First-principles data

formula	space group	system	functional	remark	result
ZnGa2Te4	P-42m	-	PBEsol	without LO-TO splitting	maximum zone-center phonon frequency (no LO-TO splitting) 231 cm-1
MgNSY	R3̄m	-	rVV10	-	cell volume per atom 19 Å³/atom
TiSn3S6Te2	P3m1	-3% uniaxial strain along [11-20]	HSE06+D3(BJ)	-	cell volume per atom 22 Å³/atom
AuBa₂O₃	Immm	-	LDA	-	frequency of the lowest Γ-point optical mode (negative values denote imaginary frequencies) 91.22 cm-1